When hydrogen interstitial defect in a-In-Ga-O, In/Ga = 1/5 is calculated with HISS + transition-state theory with r2SCAN prefactors (remark: a learned potential made the glass; the activation energy is too high, to judge by measurements), the standard deviation across samples of the Arrhenius activation energy of defect diffusion, charge state +1, 100 to 400 °C is 0.14 eV.
We ran HSE06 (relaxed in HSE06) + transition-state theory with r2SCAN prefactors on hydrogen interstitial defect in a-In-W-O, In/W = 14/1 (remark: a learned potential made the glass; the activation energy is too high, to judge by measurements on In-Ga-Zn oxides) and found that its standard deviation across samples of the Arrhenius activation energy of defect diffusion, charge state +1, 100 to 400 °C is 0.19 eV.
When hydrogen interstitial defect in a-In-Ga-O, In/Ga = 1/1 is calculated with r2SCAN + transition-state theory (remark: a learned potential made the glass; the activation energy is too high, to judge by measurements), the standard deviation across samples of the Arrhenius activation energy of defect diffusion, charge state +1, 100 to 400 °C is 0.16 eV.